Computed values

Compound, Space group, System, Functional, Magnetization M [μ_B/atom]
RbLi2CrO4, "I-42m, no. 121", FM ordering, r²SCAN, 0.12